Simulation summary

According to PBEsol, the (10-10) surface of Hf2GaN in P63/mmc (11.0 Å film) has a density of states within about 0.2 eV of the Fermi level of 0.535 states/eV per atom.

According to HSE12, a (11-20)-oriented surface of LaCaPTe in R3m, rhombohedral (19.5 Å slab) has an electron affinity of 2.95 eV.